First-principles data

With r2SCAN+rVV10, we obtain for the reaction O-Ni(acac)* + HCOOH → O-Ni(O2CH)* + Hacac (co-reactant's ligand exchange; following O-H* + Ni(acac)2 → O-Ni(acac)* + Hacac; the grafted Ni is bonded to one O and one OH of the surface) on α-cristobalite SiO2(101) with single silanols (one OH per surface Si) at 4.9 per nm² (1.63 nm² surface cell) a zero-point correction to the activation barrier (from the adsorbed state) of 0.03 eV, a zero-point correction to the transition-state energy (relative to the separated reactants) of -0.01 eV, a zero-point correction to the adsorption energy before reaction of -0.04 eV and a zero-point correction to the reaction energy (from the separated reactants to the separated products) of -0.01 eV.

With r2SCAN+rVV10, we obtain for the etch step (*N)2(*NH)SiF + HCl(g) → (*N)(*NH)SiClF + *NH (HCl breaking the Si-N back bond (to *N)) on Si3N4 (amorphous, surface F: 4.3 nm⁻², surface NH: 4.3 nm⁻²) (cleavage of the 1.80 Å bond of the Si initially coordinated by F at 1.59 Å and N at 1.69, 1.80 and 1.84 Å, cell area 1.16 nm²) (remark: one patch of a glass that a learned potential made; one site of one small amorphous model; the surface is metastable, as it has a lower form) a zero-point correction to the activation barrier (from the adsorbed state) of 0.07 eV, a zero-point correction to the transition-state energy (relative to the separated reactants) of 0.12 eV and a zero-point correction to the adsorption energy before reaction of 0.05 eV.

With r2SCAN+rVV10, we obtain for the etch step (*Si)3SiCl + Br(g) → (*Si)2SiBrCl + *Si• (Br• breaking the Si-Si back bond) on Si(111) with every top Si atom bearing a single Cl (1.15 nm² surface cell) a zero-point correction to the activation barrier (from the adsorbed state) of -0.02 eV.